rev-vdW-DF2 gives the band of the antisymmetric Hf-O stretch of O bonded to three Hf (mixed with the skeletal bend at Hf bonded to seven O; antisymmetric Hf-O stretch of O bonded to two Hf; one mode per cell) at the reacting site after the step (O)2HfCl2* + H2O → (O)2HfCl(OH)* + HCl (earlier: HfCl4 binds at O-H and loses Cl as HCl, then the grafted group loses Cl as HCl to another O-H) on HfO2(-111) (monoclinic, hydroxylated, terminal OH 2.3/nm², bridging OH 2.3/nm²) (1.3 nm² supercell) (remark: not checked against measurements; the product may have lower forms) an IR intensity per cell from the dynamic dipole normal to the surface of 210 km/mol.
ωB97M-V//r2SCAN+rVV10 predicts that the reaction Ru(tmm)(CO)3 → Ru(tmm)(CO)2* + CO (Ru(tmm)(CO)3 = tricarbonyl(trimethylenemethane)ruthenium) at a full inhibitor layer of butanethiol (bound by BuSH + OH* → C4H9S* + H2O; 3.0 per nm²) on hydroxylated m-ZrO2(-111) with 4.5 bridging OH/nm² (1.33 nm² surface unit cell) (remark: not checked against measurements; a spectator ligand has slipped on or left its metal; the separated products may be too high) has a ΔE_r for non-interacting reactants going to non-interacting products of 1.10 eV.
r2SCAN+rVV10 predicts that one tantalum atom on free-standing monolayer 1H-WSe2 with oxygen in place of one selenium of the upper face (at its most stable site) (remark: a lower state that displaces an atom of the sheet isn't counted) has a minimum Ta–Se separation of 2.51 Å.
rev-vdW-DF2 predicts that RhF6 on Si-terminated MnP-type RhSi(011), axes b < a < c (remark: this method missed its lab check) has an adsorbate binding energy (negative = attractive) of -6.28 eV and a formation energy E_f with respect to solid rhodium and gaseous HF and H2 of 1.01 eV.
r2SCAN+rVV10 predicts that the reaction GaCH3(g) + H* → GaH(CH3)* (insertion in a surface bond) at a surface Al atom on H-terminated AlN(0001) (three-quarters of the surface atoms H-terminated, A = 1.00 nm² per cell) (remark: not checked against measurements) has an adsorption energy of the reactant before it reacts (negative values mean binding) of -2.94 eV.
r2SCAN on HSE06 geometries predicts that Mg on Ga's site in wurtzite GaN (P63mc) (charge 0, spin 1/2, about C1 symmetry, nucleus: Mg with 4 N at 2.03 to 2.05 Å, part of the defect, 2.05 Å from the atom with the most spin) (remark: may not be the lowest state of this charge; the cell is far too small for this state) has an e²qQ/h for ²⁵Mg of -1.22 MHz and a spin density integrated over the atom's Voronoi cell of 0.001 electrons.
DFT-r2SCAN predicts that the coherent twin boundary on (111) in ZnSe (F-43m) (a rotation twin, with 10×10²⁰ free electrons per cm³) has a normal displacement across the fault (positive for expansion) of 0.008 Å.
r2SCAN+rVV10//rev-vdW-DF2 predicts that surface-bound Ru(CH2C(CH)CH2)(CO)3 on ruthenium (10-11) (remark: the same calculation in rev-vdW-DF2 missed its lab check) has a formation energy w.r.t. Ru(s) + CH4(g) + H2O(g) + H2(g) of 6.58 eV.